Compound, Symmetry, Theory, Orbital contribution μ_L to the moment of the most magnetic atom in r²SCAN [μ_B]
Bi2MnTe3I2, "R-3m, #166", r2SCAN with spin-orbit coupling in second variation, 0.015